First-principles data

- tetragonal NiZn<sub>3</sub> (space group I4/mmm): PBEsol reflectance at 589 nm 58.27 %, refractive index at 589 nm 3.332, extinction coefficient at 589 nm 3.630, refractive index at 193 nm 0.730, extinction coefficient at 193 nm 1.956
- tetragonal CrWNi<sub>6</sub> (space group P4/mmm), 1 + 1 superlattice: r²SCAN formation energy 0.14 eV per atom
- hexagonal Ag<sub>2</sub>CuNiIn<sub>4</sub> (space group P-6m2), 1 + 1 superlattice: SOGGA density of states within about 0.4 eV of the Fermi level 0.408 states/eV per atom
- YCu4In (space group F-43m): PET-OMat-S (machine-learned potential) volume 15.8 Å³ per atom
- tetragonal CoPt<sub>2</sub> (space group I4/mmm): PBEsol formation energy -0.09 eV per atom
- triclinic SiGeSe<sub>2</sub>S<sub>2</sub> (space group P1), 1 + 1 superlattice: vdW-DF-C09 (remark: doubtful) hole mass (harmonic mean over directions) 0.636 m_e
- tetragonal CuAgSc<sub>2</sub>S<sub>4</sub> (space group I-4), 1 + 1 superlattice: HSE12s calculated band gap 2.65 eV
- monoclinic Hf<sub>2</sub>CoNi (space group P2<sub>1</sub>/m): PBEsol+DMFT largest lasting moment of a d shell in the paramagnet 0.090 μB, largest instantaneous moment of a d shell 1.410 μB, mass enhancement of the quasiparticles 1.104
- BaSrAu2Si2 (space group P-6m2), 1 + 1 superlattice: WC density of states within about 0.4 eV of the Fermi level 0.616 states/eV per atom
- tetragonal ZrTiAl<sub>6</sub> (space group P4/nmm), 2 + 2 superlattice: r²SCAN formation energy -0.48 eV per atom
- orthorhombic MnCo (space group Cmcm): MACE-MPA-0 (machine-learned potential) volume 10.8 Å³ per atom
- trigonal Fe<sub>2</sub>In (space group P-3m1): TASK density of states within about 0.4 eV of the Fermi level 0.372 states/eV per atom, spin polarisation near the Fermi level -30.40 %, largest spin moment on one atom 2.778 μB